Computed values

DFT-r2SCAN predicts that the hafnium nitride Hf8N (Pnnm) has a G-modulus of 74 GPa and a Young modulus of 185 GPa. r²SCAN+rVV10 gives the magnesium mercury molybdenum telluride Mg8Hg3MoTe12 (P1) a G-modulus of 11 GPa and a Young modulus of 29 GPa. DFT-r2SCAN predicts that the rhodium silicide RhSi (P63/mmc) has a G-modulus of 62 GPa and a Young modulus of 169 GPa. DFT-r2SCAN gives the copper magnesium aluminum sulfide CuMg3AlS5 (R3m) a G-modulus of 41 GPa and a Young modulus of 104 GPa. DFT-r2SCAN gives BaV2TeO8 (P21/c) a G-modulus of 21 GPa and a Young modulus of 55 GPa. DFT-r2SCAN gives TlIn3Ge4O14 (R-3m) a G-modulus of 91 GPa and a Young modulus of 241 GPa. DFT-r2SCAN gives anti-CdI2-type Ti2O (P-3m1) a G-modulus of 121 GPa and a Young modulus of 302 GPa. r²SCAN+rVV10 gives the lithium tin iodide Li2SnI4 (R-3m) a G-modulus of 6 GPa and a Young modulus of 15 GPa. DFT-r2SCAN predicts that the strontium zinc arsenide SrZn2As2 (P-3m1) has a G-modulus of 38 GPa and a Young modulus of 95 GPa. DFT-r2SCAN predicts that the magnesium zinc fluoride MgZn2F6 (P42/mnm) has a G-modulus of 43 GPa and a Young modulus of 114 GPa. r²SCAN+rVV10 predicts that Ag2ZnSnTe2S2 (Fmm2) has a G-modulus of 15 GPa and a Young modulus of 40 GPa. DFT-r2SCAN gives WPd8 intermetallic (I4/mmm) a G-modulus of 73 GPa and a Young modulus of 196 GPa.